According to TASK, Al3Ga3S6TeSe2 in Cm ((001)-plane biaxial strain: +3%) (remark: doubtful) has a me* of 0.47 m0. At the PET-OMat-S+D3(BJ) (machine-learned potential) level, BiInS3 in R3m shows a compression modulus of 40 GPa. At the rigid-ion Morse (force field) level, Ba3MnO4 in R-3c (remark: doubtful: it relaxed to a cell whose proportions differ from the given one's by over 8%) shows a volume per atom of 19 Å³/atom. At the r2SCAN+rVV10 level, ordered SnTe0.25S1.75 in P3m1 ((0001)-plane biaxial strain: -1.5%) shows a me* of 0.43 m0. According to DFT-PBEsol, MnFeIr2Co2In2 in P-4m2 (P-4m2 order with 100% unlike pairs) has a near-Fermi-level density of states (DOS, window half-width ≈ 0.4 eV) of 0.547 states/eV per atom, an electron spin polarization in an energy window around EF of 8.81 % and a maximum local spin moment of 3.307 Bohr magnetons. At the hybrid DFT (HSE06) level, ZnSnS in P21/m shows a theoretical energy band gap of 0.0 eV. At the hybrid DFT (HSE06) level, Mo3Cr2 in P4/mmm (uniaxial [001] strain of +2.4%) shows a near-Fermi-level density of states (DOS, window half-width ≈ 0.2 eV) of 0.283 states/eV per atom. At the DFT (r2SCAN) level, HfVSb in I4/mmm (+1% biaxial strain in the (110) plane) shows a volume per atom of 19 Å³/atom.